First-principles data

TiGeAs (P4/nmm) by DFT-r2SCAN => D_calc 6.52 g/cm³, E_compound − E_competing phases 129 meV atom⁻¹, atomization energy per atom 4.39 eV/atom, density of states at the Fermi energy 0.35 per eV per atom